Calculated properties

According to DFT-r2SCAN, As substituting for Si in Ge5Si [C2/m] (1 in 6) has a length of lattice vector a of 13.26 angstrom, a cell length b of 4.000 angstrom, a lattice constant c of 11.30 angstrom, an average bond length at the dopant site (4 nearest neighbors) of 2.511 angstrom and a relative change in volume per atom of 1.397 %.
According to r²SCAN+D3(BJ), P substituting for Se (site 1 of 4) in TaSe2 [P-6m2] (1 in 24) has a length of lattice vector a of 3.447 angstrom, a lattice constant c of 25.56 angstrom, an average bond length at the dopant site (3 nearest neighbors) of 2.441 angstrom and a relative change in volume per atom of -0.321 %.
According to DFT-r2SCAN, a vanadium-for-Fe substitution (site 2 of 2) in orthorhombic iron disilicide (1 in 16) has a length of lattice vector a of 9.845 angstrom, a cell length b of 7.730 angstrom, a lattice constant c of 7.787 angstrom, an average bond length at the dopant site (8 nearest neighbors) of 2.457 angstrom and a relative change in volume per atom of 1.063 %.
At the DFT-r2SCAN level, a C-for-N substitution (next to 1 Cr, 1 Ti and 4 W) in TiWCr$_{2}$N$_{2}$ [P4mm] (1 in 8) shows a length of lattice vector a of 2.945 angstrom, a lattice constant c of 7.223 angstrom, an average bond length at the dopant site (6 nearest neighbors) of 2.080 angstrom and a relative change in volume per atom of 0.428 %.
According to DFT-r2SCAN, TiRhPtZn [I-4m2] has a length of lattice vector a of 4.043 angstrom and a lattice constant c of 6.984 angstrom.
According to DFT-r2SCAN, YRhGa [Pnma] has a length of lattice vector a of 6.796 angstrom, a cell length b of 4.318 angstrom and a lattice constant c of 7.700 angstrom.
According to DFT-r2SCAN, a magnesium substitutional on sodium (Mg(Na)) in NaBiF6 [R-3] (substitution level 1/4) has a length of lattice vector a of 5.282 angstrom, a lattice constant c of 15.02 angstrom, an average bond length at the dopant site (6 nearest neighbors) of 2.016 angstrom and a relative change in volume per atom of -3.286 %.
At the DFT-PBEsol level, La3Al2O7 [I4/mmm] shows a length of lattice vector a of 3.754 angstrom and a lattice constant c of 20.08 angstrom.
At the r²SCAN+rVV10 level, Pb substituting for W in 2H-WTe2 [P63/mmc] (1 in 8) shows a length of lattice vector a of 3.604 angstrom, a lattice constant c of 14.36 angstrom, an average bond length at the dopant site (6 nearest neighbors) of 3.022 angstrom and a relative change in volume per atom of 4.806 %.
According to DFT-r2SCAN, a Se-for-S substitution in Ba$_{2}$S [P4/nmm] (1 in 8) has a length of lattice vector a of 4.571 angstrom, a lattice constant c of 12.84 angstrom, an average bond length at the dopant site (6 nearest neighbors) of 3.266 angstrom and a relative change in volume per atom of 1.014 %.
At the DFT-r2SCAN level, a Se-for-P substitution (9-fold site) in YbRh$_{6}$P$_{4}$ [P3] (1 in 12) shows a length of lattice vector a of 7.016 angstrom, a lattice constant c of 3.725 angstrom, an average bond length at the dopant site (9 nearest neighbors) of 2.530 angstrom and a relative change in volume per atom of 1.780 %.
According to DFT-r2SCAN, a Si-for-As substitution in ordered GaP$_{0.5}$As$_{0.25}$Sb$_{0.25}$ [P222$_{1}$] (1 in 4) has a length of lattice vector a of 5.690 angstrom, a cell length b of 11.33 angstrom, a lattice constant c of 5.652 angstrom, an average bond length at the dopant site (4 nearest neighbors) of 2.379 angstrom and a relative change in volume per atom of -0.271 %.
According to DFT-r2SCAN, Sn substituting for P (site 3 of 3) in Ga3Al2P5 [C2] (1 in 15) has a length of lattice vector a of 12.33 angstrom, a cell length b of 5.489 angstrom, a lattice constant c of 8.717 angstrom, an average bond length at the dopant site (4 nearest neighbors) of 2.568 angstrom and a relative change in volume per atom of 2.554 %.
At the DFT-PBEsol level, La6Al7 [R-3m] shows a length of lattice vector a of 5.793 angstrom and a lattice constant c of 32.58 angstrom.
According to DFT-r2SCAN, Au substituting for Cu in Co9AgCu2 [C2/m] (1 in 8) has a length of lattice vector a of 5.123 angstrom, a cell length b of 5.126 angstrom, a lattice constant c of 10.98 angstrom, an average bond length at the dopant site (12 nearest neighbors) of 2.614 angstrom and a relative change in volume per atom of 0.766 %.
According to DFT-r2SCAN, Br substituting for Cl in SrO6Cl2 [Fdd2] (1 in 8) has a length of lattice vector a of 11.55 angstrom, a cell length b of 12.62 angstrom, a lattice constant c of 7.471 angstrom, an average bond length at the dopant site (3 nearest neighbors) of 1.665 angstrom and a relative change in volume per atom of 0.841 %.
At the DFT-r2SCAN level, a Si-for-Ga substitution in V$_{2}$GaC MAX phase (1 in 8) shows a length of lattice vector a of 2.919 angstrom, a lattice constant c of 12.68 angstrom, an average bond length at the dopant site (12 nearest neighbors) of 2.776 angstrom and a relative change in volume per atom of -0.652 %.
According to DFT-PBEsol, Zn substituting for Mn in MnFe2Si [Fm-3m] (25% Zn) has a length of lattice vector a of 5.523 angstrom, an average bond length at the dopant site (8 nearest neighbors) of 2.432 angstrom and a relative change in volume per atom of 0.168 %.
At the DFT-r2SCAN level, TiRh$_{2}$Ni [P4/mmm] shows a length of lattice vector a of 3.830 angstrom, a lattice constant c of 3.594 angstrom, a volumetric mass density of 9.840 g/cc, a mean distance to the closest neighbouring atom of 2.626 angstrom and an avg. distance from Ni to its 12 NNs of 2.653 angstrom.
At the DFT-r2SCAN level, MnAl11Au [Cm] shows a length of lattice vector a of 10.41 angstrom, a cell length b of 7.405 angstrom and a lattice constant c of 7.378 angstrom.
At the DFT-r2SCAN level, an Al-for-Ga substitution in Ca$_{2}$IrGaO$_{6}$ [C2/m] (1 in 4) shows a length of lattice vector a of 9.335 angstrom, a cell length b of 5.383 angstrom, a lattice constant c of 5.446 angstrom, an average bond length at the dopant site (6 nearest neighbors) of 1.911 angstrom and a relative change in volume per atom of -1.038 %.
At the DFT-r2SCAN level, a Sr-for-Ag substitution in alpha′-Ag$_{3}$In (1 in 24) shows a length of lattice vector a of 4.244 angstrom, an average bond length at the dopant site (12 nearest neighbors) of 3.148 angstrom and a relative change in volume per atom of 4.250 %.
At the r²SCAN+D3(BJ) level, VPt$_{3}$SSe$_{7}$ [Pm] shows a length of lattice vector a of 6.402 angstrom, a cell length b of 3.657 angstrom and a lattice constant c of 10.45 angstrom.
At the DFT-r2SCAN level, BaSr$_{2}$Ag$_{3}$O$_{6}$ [C2/m] shows a length of lattice vector a of 9.186 angstrom, a cell length b of 5.976 angstrom, a lattice constant c of 6.887 angstrom, a volumetric mass density of 6.546 g/cc, a mean distance to the closest neighbouring atom of 2.249 angstrom and a β (conventional cell) of 100.7 deg.
At the DFT-r2SCAN level, GeSi$_{3}$C$_{3}$Sn [P1] shows a length of lattice vector a of 3.315 angstrom, a cell length b of 5.948 angstrom and a lattice constant c of 11.73 angstrom.
According to DFT-PBEsol, V2FeNiSn2 [I-42d] has a length of lattice vector a of 5.759 angstrom, a lattice constant c of 11.50 angstrom, a volumetric mass density of 7.905 g/cc, a mean distance to the closest neighbouring atom of 2.454 angstrom and a minimum atomic pair distance r$_{min}$ of 2.439 angstrom.
At the DFT-r2SCAN level, an O-for-N substitution (next to 2 Mg and 2 Ta) in MgTa$_{2}$N$_{4}$ [Cmcm] (1 in 24) shows a length of lattice vector a of 3.013 angstrom, a cell length b of 9.904 angstrom, a lattice constant c of 10.36 angstrom, an average bond length at the dopant site (4 nearest neighbors) of 2.111 angstrom and a relative change in volume per atom of -0.642 %.
At the DFT-r2SCAN level, Nb substituting for Sc in ScNi2 [Fd-3m] (1 in 8) shows a length of lattice vector a of 6.838 angstrom, an average bond length at the dopant site (16 nearest neighbors) of 2.841 angstrom and a relative change in volume per atom of -0.697 %.
According to DFT-r2SCAN, Te substituting for Cl in Sb4O5Cl2 [P21/c] (1 in 8) has a length of lattice vector a of 6.479 angstrom, a cell length b of 5.154 angstrom, a lattice constant c of 13.47 angstrom, a d$_{avg}$ (doped site to nearest atom) of 3.065 angstrom and a relative change in volume per atom of 1.590 %.
At the DFT-r2SCAN level, Ti substituting for Ga in Ga3VO7 [R3m] (1 in 9) shows a length of lattice vector a of 8.093 angstrom, a lattice constant c of 6.955 angstrom, an average bond length at the dopant site (5 nearest neighbors) of 1.938 angstrom and a relative change in volume per atom of 0.505 %.
At the r²SCAN+D3(BJ) level, a Si-for-Sb substitution in SbAs$_{3}$Te$_{6}$ [P2$_{1}$/m] (1 in 4) shows a length of lattice vector a of 11.81 angstrom, a cell length b of 4.050 angstrom, a lattice constant c of 13.37 angstrom, an average bond length at the dopant site (3 nearest neighbors) of 2.658 angstrom and a relative change in volume per atom of -1.346 %.
At the r²SCAN+rVV10 level, a Ni-for-Rh substitution in RhTe$_{6}$I$_{3}$ [R-3c] (1 in 4) shows a length of lattice vector a of 15.47 angstrom, a lattice constant c of 9.984 angstrom, an average bond length at the dopant site (6 nearest neighbors) of 2.712 angstrom and a relative change in volume per atom of -0.324 %.